## FeLiSe3V (P21/m)
r2SCAN results
mean Li Bader volume: 4.2 Å³
mean Fe Bader volume: 12.3 Å³
mean V Bader volume: 10.5 Å³
mean Se Bader volume: 29.6 Å³